DFT results

PBEsol gives the (11$\bar{2}$0) surface plane of FeNiPt in P3m1, #156 (film 5.3 angstroms in thickness) a surface energy γ of 2.34 J m-2.

PBE predicts that $\mathrm{Ni_{Pt}}$ in HfPtSi in Pnma, #62 (1/8 substitution) has a substitution energy E$_{sub}$ of 0.63 eV.

LDA gives the (100) surface plane of boron thiophosphate in I$\bar{4}$, #82 (film 7.9 angstroms in thickness) a CBM depth below vacuum of 3.40 eV.

LDA predicts that neutral $\mathrm{V_{Ge}}$ in Ge$_{2}$NiPd$_{2}$Ru in P$\bar{4}$m2, #115 (supercell size: 24 atoms, reference: pure elements) (remark: doubtful: it includes the strain energy of another functional's geometry) has a formation energy of 3.24 eV.

PBE gives the (010) surface of marcasite-type FeSe2 in Pnnm (14.5 Å film) (remark: doubtful) an ionization potential of 4.91 eV.

PBE gives a neutral In vacancy in In in I4/mmm (27-atom cell) a DOS within ~0.4 eV of E$_{F}$ of 0.488 states/eV per atom.

MACE-MPA-0 (machine-learned potential) gives neutral $\mathrm{V_{Fe}}$ in C15 Fe$_{2}$Zr in Fd$\bar{3}$m, #227 (24-atom cell, Zr-rich growth conditions) a formation energy of 2.11 eV.

PBE+D3 gives Mg$_{5}$O$_{6}$Zn in C2/m, #12 a calculated E$_{gap}$ of 3.35 eV.